Calculated properties

Compound	Space group	Case	Theory	Remark	Result	experiment
C$_4$H$_4$GaI$_3$N$_2$	P$\bar{1}$, triclinic	ε$_{biax}$ = -3.6% in the (010) plane, all other strains zero	r2SCAN+D3(BJ)	-	mean nearest-neighbour distance 1.492 Å; shortest bond length from C to its first coordination sphere 1.081 Å; longest C–X distance (X = first-shell neighbor) 1.082 Å	-
InGa3B4Se8	P3m1	-	r2SCAN+D3(BJ)	-	E$_f$ -0.20 eV/atom	-
LaCuNb$_2$O$_7$Cl	P4/mmm, tetragonal	-	DFT-PBEsol	-	E$_f$ -2.52 eV/atom	-
GdKS2	R-3m	-	PBEsol+U+SOC	-	magnetic moment per atom 1.74 μB per atom	-
LiScZr$_2$O$_6$	R3, rhombohedral	-	N12-SX	-	cell volume per atom 11.9 Å³/atom	-
chalcopyrite magnesium germanium phosphide	-	P = 3 GPa	PET-MAD-S 1.6 (machine-learned potential)	-	cell volume per atom 21.3 Å³/atom	-
SnGe$_5$SeTe$_5$	Cm, monoclinic	+3% uniaxial strain parallel to [001]	DFT-r2SCAN	doubtful: the cells may differ in a second way, such as a distortion that only some of them made, so their differences needn't come from the stated change	harmonic average of the effective mass of holes over crystal directions 0.156 m_e; ΔE vs. the undeformed cell 4.810 meV per atom; axial stress under uniaxial loading (tensile positive) -1.246 GPa	-
Au6In5	C2/m	-	DFT-r2SCAN	-	shortest bond length from Au to its first coordination sphere 2.751 Å; longest Au–X distance (X = first-shell neighbor) 3.643 Å	-
GaAl$_5$P$_4$As$_2$	Cm, monoclinic	under biaxial strain of +2% in the (001) plane	DFT-r2SCAN	-	longest P–X distance (X = first-shell neighbor) 2.422 Å; strain perpendicular to the (001) plane -1.539 %	-
MoGe2	P6222	-0.75% biaxial strain in the (0001) plane	DFT (LDA)	-	calculated band-gap energy 0.00 eV	unstrained MoGe2 (phase not stated): band gap 0 eV (metallic, no gap)
C6H8FNO2	P41	-	HSEsol	-	calculated min. direct gap 6.909 eV	-
Si4GeSSe9	Cm	-	PET-OMat-S (machine-learned potential)	doubtful: it includes the strain energy of another functional's geometry	E$_f$ -0.28 eV/atom	-